DFT results

[DFT-LDA] VWZn (space group P3m1): ΔH_f = 0.08 eV/atom
[LAK] Al4ZrGeSe10 (space group Amm2) (remark: doubtful: it includes the strain energy of another functional's geometry): ΔH_f = -0.64 eV/atom
[SG4] PbSnCd₂Se₄ (space group R3m) (remark: doubtful: it includes the strain energy of another functional's geometry): ΔH_f = -0.47 eV/atom
[AM05] MgIn2SnAs4 (space group Aem2) (remark: doubtful: it includes the strain energy of another functional's geometry): ΔH_f = -0.23 eV/atom
[GGA-PBEsol] MnAlSn (space group P4/nmm): ΔH_f = -0.10 eV/atom
[rev-vdW-DF2] WTiS₂Se₂ (space group P3m1): ΔH_f = -0.89 eV/atom
[AM05] Ni₂AuZn (space group I4/mmm) (remark: doubtful: it includes the strain energy of another functional's geometry): ΔH_f = -0.09 eV/atom
[PET-OMat-S (machine-learned potential)] Ni₅Cu (space group P6̄m2): ΔH_f = 0.03 eV/atom
[r²SCAN+D3(BJ)] C₆H₁₄AgN₄O₁₂ (space group P1̄): ΔH_f = -0.82 eV/atom
[N12] InGa6As3Sb4 (space group R3m): ΔH_f = -0.15 eV/atom
[r²SCAN] Sc₃ZnO (space group Cmcm): ΔH_f = -1.51 eV/atom
[r²SCAN] Fe₁₀MnCo (space group P1̄) (remark: doubtful: the run may have ended in a false, metastable or unconverged electronic or spin state): ΔH_f = 0.01 eV/atom
[HSE] In₂AlSe₄ (space group P4̄2c) (remark: doubtful: it includes the strain energy of another functional's geometry): ΔH_f = -0.64 eV/atom
[GGA-PBEsol] Co6Ru (space group C2/m): ΔH_f = 0.10 eV/atom
[MACE-MPA-0 (machine-learned potential)] strontium trisulfide (SrS₃) (space group P4̄2₁m): ΔH_f = -0.96 eV/atom
[RPA@r²SCAN] VCrB2 (space group Amm2): ΔH_f = -0.67 eV/atom
[MS-PBEl] Al₃B₄N₆As (space group R3m): ΔH_f = -0.65 eV/atom
[PET-OMat-S (machine-learned potential)] CdPbAsSb (space group I2₁2₁2₁): ΔH_f = 0.06 eV/atom
[RPA@r²SCAN] Mg2HfAl (space group P4/mmm): ΔH_f = -0.10 eV/atom
[r²SCAN+SOC] ScPd₅Al₄ (space group P4/mmm): ΔH_f = -0.90 eV/atom
[HSE] WNi₇ (space group Fm3̄m) (remark: doubtful: it includes the strain energy of another functional's geometry): ΔH_f = 0.17 eV/atom
[r²SCAN] CaCu₂As₂ (space group P4/nmm): ΔH_f = -0.58 eV/atom
[HSE] NbMoPtAl5 (space group Pmm2): ΔH_f = -0.56 eV/atom
[DFT-LDA] Cs₂TlI₃ (space group Immm) (remark: doubtful: it includes the strain energy of another functional's geometry): ΔH_f = -1.42 eV/atom
[PET-OMat-S (machine-learned potential)] HfNb₃N₂ (space group P4mm): ΔH_f = -0.93 eV/atom
[HSE] K₂ZnGeSe₄ (space group P4/nbm): ΔH_f = -0.92 eV/atom
[MACE-MPA-0 (machine-learned potential)] SrCaZr₂O₆ (space group I4̄2m): ΔH_f = -3.37 eV/atom
[GGA-PBEsol] PbMgSn₂SeS₃ (space group Cm): ΔH_f = -0.68 eV/atom
[PET-OMAD-S (machine-learned potential)] AgAlTiS₄ (space group C2): ΔH_f = -0.87 eV/atom
[GGA-PBEsol] Be₂CuAlTe₄ (space group I4̄2m): ΔH_f = -0.30 eV/atom
[GGA-PBEsol] LaLu₅N₆ (space group C2/m): ΔH_f = -1.77 eV/atom
[GGA-PBEsol] TaPt6Ni2 (space group C2/m): ΔH_f = -0.37 eV/atom